1. monoclinic Rb<sub>4</sub>RuO<sub>4</sub> (space group C2/m), sheared by +3.38% between the [100] and [010] axes: SCAN+rVV10 max. atomic spin moment m<sub>s</sub> 1.326 Bohr magnetons